1. the reaction SiH3Br* → SiH2Br* + H* on Si-terminated C49-TiSi2(021) (axes a < c < b): RPBE//rev-vdW-DF2 (remark: the saddle has no imaginary mode on a rigid slab; the reactant is unbound in this method, so this means little) transition-state energy relative to the adsorbed reactant 0.10 eV
2. a free-standing (110) film of 2 cation layers cut from polar orthorhombic (Pmn21) HfO2, indexed on a 3.4 × 5.1 × 3.8 Å cell, bare: r2SCAN+rVV10 (remark: not checked against measurements; the k-mesh can miss a band edge) bulk-referenced electron affinity (average of the two surfaces) 2.94 eV
3. single Ga atom on free-standing pristine h-BN monolayer: RPBE on r2SCAN+rVV10 geometries (remark: the same calculation in r2SCAN+rVV10 missed its lab check) depth of the deepest binding site below the free-atom energy (positive if bound) -0.07 eV, energy at the penetration transition state, referenced to the free atom 6.85 eV
4. SiCl3* ⟶ SiCl2* + Cl* at the Si-terminated (011) facet of RhSi (MnP structure type, lattice constants b < a < c): r2SCAN+rVV10//rev-vdW-DF2 (remark: not checked against measurements) reaction energy for separately adsorbed reactants and products -0.69 eV
5. the gas-phase reaction MoCl4 → MoCl3 + Cl: optB88-vdW//PBE0-D3(BJ) reaction enthalpy at 298 K 359.4 kJ/mol
6. polar orthorhombic (Pca21) Hf0.5Zr0.5O2 with Ca on 3.12% of the cation sites and compensating vacancies on 1.56% of the O sites, (111) film under -2% biaxial strain, one quasirandom Zr16Hf15CaO63 supercell, lowest of the unconstrained polarization-reversal paths found, 32 f.u. reversed: r2SCAN (remark: not checked against measurements) polarization switching barrier 29.6 meV per formula unit
7. adsorbed CH2N on the silicon-terminated (210) surface of TiSi (indexed with b < c < a): r2SCAN+rVV10//rev-vdW-DF2 (remark: the same calculation in rev-vdW-DF2 missed its lab check) formation energy taking CH4(g), NH3(g) and H2(g) as reference states 0.87 eV
8. gas-phase dissociative electron attachment e⁻ + PhOMe → C7H7O⁻ (SMILES [CH2]Oc1ccccc1) + H, parent molecule: anisole: PBE0-D3(BJ)//ωB97X-D3(BJ) (remark: not checked against measurements) thermodynamic threshold energy at 0 K 3.57 eV